Simulation summary

Calculations on SrYAgSe3 (Cmcm) with DFT-PBEsol yield a shear sound speed (polycrystalline) of 1.679 km s⁻¹ and an elastic-constant Debye temperature TD of 193.2 K. With DFT-PBEsol, we obtain for CsRbK2Zn2O4 (Amm2) a shear sound speed (polycrystalline) of 1.731 km s⁻¹ and an elastic-constant Debye temperature TD of 205.3 K. With DFT-PBEsol, we obtain for Ba2Cu2STeSe (Cm) a shear sound speed (polycrystalline) of 1.983 km s⁻¹ and an elastic-constant Debye temperature TD of 225.6 K. Calculations on CaSbO2Cl (P2_1/m) with DFT-PBEsol yield a shear sound speed (polycrystalline) of 2.330 km s⁻¹ and an elastic-constant Debye temperature TD of 292.2 K. Calculations on Al3GaSiO8 (Cm) with MACE-MPA-0 (machine-learned potential) yield a shear sound speed (polycrystalline) of 5.008 km s⁻¹ and an elastic-constant Debye temperature TD of 767.2 K. Calculations on V3Co4Zn (R-3m) with DFT-PBEsol yield a shear sound speed (polycrystalline) of 3.225 km s⁻¹ and an elastic-constant Debye temperature TD of 477.1 K. Calculations on MnPt3Ga2 (P-3m1) with DFT-PBEsol (remark: not the ground state) yield a shear sound speed (polycrystalline) of 1.707 km s⁻¹ and an elastic-constant Debye temperature TD of 235.2 K. With PET-OMAD-S (machine-learned potential), we obtain for SrCaBi2B2S8 (Cm) (remark: doubtful: it relaxed to a cell whose proportions differ from the given one's by over 8%) a shear sound speed (polycrystalline) of 1.739 km s⁻¹ and an elastic-constant Debye temperature TD of 204.1 K.